In9Ni4Dy11(110) slab [Cmmm, No. 65], treated as non-magnetic / r2SCAN / work function 3.39 eV
perovskite FeSrO3(211) slab / r2SCAN / work function 5.27 eV
MnCo5Al4 [P4/mmm], (105) surface / r2SCAN / work function 4.60 eV
Ru2GeP(110) slab [P2_1/c, No. 14] / r2SCAN / work function 4.74 eV
Cu2Ca5(30-1) slab [C2/c, No. 15] / r2SCAN / work function 2.83 eV
AlZr4Ge7(116) slab [I-4m2, No. 119] / r2SCAN / work function 4.17 eV
PtLa2Si2(100) slab [C2/m, No. 12] / r2SCAN / work function 2.70 eV
Sc4Se3S(201) slab [Cmmm, No. 65] / r2SCAN / work function 2.88 eV